rocksalt yttrium arsenide(001) surface, film thickness 11.7 Å | r2SCAN meta-GGA (remark: doubtful: it includes the strain energy of another functional's geometry) | E_surf 0.74 J/m2